Simulation summary

The band of the bend of OH bonded to Si (the higher in wavenumber of 2 such; one mode per cell) at the reacting site after the step O-SiH2I* + H2O → O-SiH2(OH)* + HI (earlier: SiH2I2 binds at O-H and loses I as HI) on hydroxylated α-cristobalite SiO2(101) (single silanols, 4.9 OH/nm²) (lateral cell size 1.6 nm²) was studied in r2SCAN+rVV10 (remark: not checked against measurements; the product may have lower forms), where its out-of-plane IR intensity per cell equals 3.8 km/mol.